crystal; symmetry; case; theory; remark; result
orthorhombic CuNiY; Pmma; -1% biaxial strain in the (100) plane; SevenNet-0 (machine-learned potential); doubtful: it relaxed to a cell whose proportions differ from the given one's by over 8%; "E(ε) − E(0) 0.582 meV per atom; average in-plane stress (tensile positive) -0.563 GPa"
trigonal Cu₈Ag; P-31m; +0.5% uniaxial strain along [1-100]; EAM (force field); -; "E(ε) − E(0) 0.115 meV per atom; longitudinal stress in uniaxial tension (+) or compression (−) 0.584 GPa"
triclinic HgZn₂Te₃; P1; +2.4% uniaxial strain along [001], other dimensions held; SevenNet-l3i5+D3(BJ) (machine-learned potential); -; "E(ε) − E(0) 3.521 meV per atom; longitudinal stress in uniaxial tension (+) or compression (−) 1.696 GPa"
monoclinic W₂O₅; C2/c; -1% biaxial strain in the (001) plane; PET-MAD-S 1.6 (machine-learned potential); -; "E(ε) − E(0) 3.019 meV per atom; average in-plane stress (tensile positive) -3.739 GPa"
rhombohedral ordered AlP₀.₅As₀.₅; R3m; -2.4% biaxial strain in the (10-10) plane, other dimensions held; DFT (PBEsol); -; "E(ε) − E(0) 15.90 meV per atom; average in-plane stress (tensile positive) -5.055 GPa"
orthorhombic Li₂Si₃O₇; Pbcm; +1.6% uniaxial strain along [100], other dimensions held; r2SCAN+rVV10; -; "E(ε) − E(0) 1.098 meV per atom; longitudinal stress in uniaxial tension (+) or compression (−) 1.839 GPa"
orthorhombic GeAsSe; Pnna; +2.25% biaxial strain in the (001) plane, other dimensions held; rev-vdW-DF2; -; "E(ε) − E(0) 6.927 meV per atom; average in-plane stress (tensile positive) 1.939 GPa"
orthorhombic Pd₁₁Mn; Immm; -0.8% biaxial strain in the (001) plane; PET-OMat-S (machine-learned potential); not the ground state; "E(ε) − E(0) 0.720 meV per atom; average in-plane stress (tensile positive) -0.969 GPa"
cubic TiBaO₃; -; +3% shear strain between [001] and [110]; rigid-ion Morse (force field); -; "E(ε) − E(0) 4.702 meV per atom; shear stress σs 3.917 GPa"
monoclinic BaSb₃; P2₁/c; -3.6% biaxial strain in the (001) plane, other dimensions held; r2SCAN meta-GGA; -; "E(ε) − E(0) 19.99 meV per atom; average in-plane stress (tensile positive) -2.567 GPa"
C6H6N4O2; P-1; -2% biaxial strain in the (100) plane; r2SCAN+D3(BJ); -; "E(ε) − E(0) 1.079 meV per atom; average in-plane stress (tensile positive) -1.036 GPa"
tetragonal TaAs; I4₁md; +5.4% shear strain between [110] and [001]; PET-OMAD-S (machine-learned potential); -; "E(ε) − E(0) 13.82 meV per atom; shear stress σs 4.813 GPa"
orthorhombic Sn₂CuTe₃; Immm; +1.2% uniaxial strain along [100]; PET-OMAD-S (machine-learned potential); -; "E(ε) − E(0) 0.629 meV per atom; longitudinal stress in uniaxial tension (+) or compression (−) 0.630 GPa"
ErTi2Ga4; I4/mmm; +0.5% biaxial strain in the (001) plane; SevenNet-0 (machine-learned potential); -; "E(ε) − E(0) 0.288 meV per atom; average in-plane stress (tensile positive) 0.514 GPa"
tetragonal AuIn₃Sr₄N₄; I4mm; -0.75% biaxial strain in the (001) plane; MACE-MPA-0 (machine-learned potential); -; "E(ε) − E(0) 0.767 meV per atom; average in-plane stress (tensile positive) -0.805 GPa"
monoclinic NbMgSr₂O₆; C2/m; +3% biaxial strain in the (001) plane, other dimensions held; PET-OMat-S (machine-learned potential); -; "E(ε) − E(0) 18.74 meV per atom; average in-plane stress (tensile positive) 7.043 GPa"